compound, case, method, remark, result
amorphous InGaO_x (In/Ga = 1/1), nearest metal to an H on metal at an O vacancy holding one H (charge -1; with two electrons trapped on metals), r²SCAN ΔSCF, "not checked against measurements; a learned potential made the glass; without the cell's charged background, about 0.2 eV higher per unit of positive charge; some sites may ionize in a larger cell; some sites aren't minima in HSE06; some sites include a lasting rearrangement of the glass; most sites are probably less stable than at charge +1", "core-level Ga 2p binding-energy shift (relative to its element's mean in the defect-free film, mean over 18 sites where that is Ga) -0.12 eV; core-level Ga 2p binding-energy shift (relative to its element's mean in the defect-free film, lowest of 18 sites where that is Ga) -0.74 eV; core-level Ga 2p binding-energy shift (relative to its element's mean in the defect-free film, highest of 18 sites where that is Ga) 0.66 eV; core-level Ga 2p binding-energy shift (relative to its element's mean in the defect-free film, mean over the 14 sites where it's bonded to 3 O and 1 H) -0.10 eV; core-level Ga 2p binding-energy shift (relative to its element's mean in the defect-free film, mean over the 4 sites where it's bonded to 4 O and 1 H) -0.17 eV"
amorphous GaZnO_x (Ga/Zn = 1/1), "Ga atom (with a share of the trapped electrons; neighbours O at 1.87, 1.89 and 1.96 Å; nearest metal Zn at 2.37 Å; 2.72 Å from the defect) at an O vacancy holding one H (charge -1; as H on metal; the missing O was bonded to 1 Ga and 2 Zn; nearest metals Zn at 1.5 Å, Zn at 2.1 Å, Ga at 2.7 Å, Ga at 2.9 Å and Ga at 3.4 Å)", r²SCAN ΔSCF, "not checked against measurements; a learned potential made the glass; metals trap two of the electrons; without the cell's charged background, about 0.2 eV higher per unit of positive charge", core-level Ga 2p binding-energy shift (relative to its element's mean in the defect-free film) -0.97 eV